Simulation summary

Compound; System; Theory; Remark; IR intensity per cell with the field normal to the surface [km/mol]
α-cristobalite SiO2(101) with 4.9 single silanols per nm²; "band of the bend of OH bonded to Si (the 2nd highest in wavenumber of 4 such; one mode per cell) at the reacting site after the step O-Ru(C5H5)* + HCOOH → O-Ru(O2CH)* + CpH (earlier: RuCp2 binds at O-H and loses Cp as CpH), 1.6 nm² cell"; DFT-PBEsol; "not checked against measurements; the product may have lower forms"; 28